Computed values

Within DFT-r2SCAN, Y5RuIr2 [Pbam] is found to have a field gradient Vzz (Ru) of -9.63 ×10²¹ V/m², a field gradient's asymmetry (Ru) of 0.58, a quadrupole coupling size (Ru) of 107 MHz and a highest NQR line (Ru) of 30.4 MHz.
Fr3Br2F [#63] was studied in r2SCAN+rVV10, where its electrons per atom (filled shells, Br 4p) equals 5.8, its band centre from the valence band top (filled shells, Br 4p) equals -0.62 eV, its electrons per atom (filled shells, F 2p) equals 5.8 and its band centre from the valence band top (filled shells, F 2p) equals -1.48 eV.
Within DFT-r2SCAN, Co12Zr2Si7 [#174] is found to have a largest spin moment within a sphere of 1.29 μB.
Within DFT-r2SCAN, Al2Ga2Ca2Sr [#166] is found to have a resistivity times mean free path along worst axis of 38.3 ×10⁻¹⁶ Ω m².
Within DFT-r2SCAN, Ca2Zn5Si3 [P-4m2] is found to have a mean Bader basin volume (Ca) of 14.1 Å³, a mean Bader basin volume (Zn) of 18.2 Å³ and a mean Bader basin volume (Si) of 20.8 Å³.
TlK3Rb2Br6 [#12] was studied in r2SCAN+rVV10, where its energy above hull equals 9 meV/atom, its cohesive energy equals 3.11 eV/atom, its density equals 3.66 g/cm³ and its formation energy with spin-orbit coupling equals -1.785 eV/atom.
Within r2SCAN+rVV10, PuHgPbBr6 [#149] is found to have an electron density of states mass of 3.1 m_e, an effective density of conduction states at 300 K of 1.4e+20 per cm³, a distance to the next conduction band of its spin of 0.51 eV, a hole mass of 3.9 m_e, a hole density of states mass of 5.5 m_e and an effective density of valence states at 300 K of 3.2e+20 per cm³.
Within DFT-r2SCAN, Ga6NiCo5 [#65] is found to have a log moment slope with log volume of 1.83 and a hydrostatic bulk modulus of 179 GPa.